Crystal; System; Theory; Remark; Quadrupole coupling C_Q of ¹⁷O [MHz]
amorphous InGaZnO4 (cooled at 270 K/ps); O atom (bonded to 1 In and 3 Ga at 1.92 to 2.54 Å), defect-free, quenched sample 4; HSE06 on r2SCAN geometries; "such values missed their lab check; a learned potential made the glass"; 2.45